1. a free-standing (001) film of 6 cation layers cut from tetragonal (P42/nmc) ZrO2, indexed on a 3.6 × 3.6 × 5.2 Å cell, with 4 H2O taken up on each face per 26 Å² cell: one-shot HSE06 on r²SCAN+rVV10 orbitals and geometries (remark: the same calculation in r2SCAN+rVV10 missed its lab check; the bare film is only metastable; it may have no barrier to the lower form; only metastable) ΔE_ads per H2O vs. the bare slab (exothermic if negative) -0.704 eV